Calculated properties

| formula | symmetry | functional | mean distance from the Pt site to its 13 nearest neighbours [Å] |
|---|---|---|---|
| PtCoSi2 | P21, no. 4 | DFT-r2SCAN | 2.696 |